Calculated properties

LDA gives triclinic NaAg<sub>2</sub>BiBr<sub>3</sub>Cl<sub>3</sub> (No. 1) an energy relative to the composition-weighted average of NaAg<sub>2</sub>BiBr<sub>6</sub> and NaAg<sub>2</sub>BiCl<sub>6</sub> in their R3 forms of 4.962 meV/atom.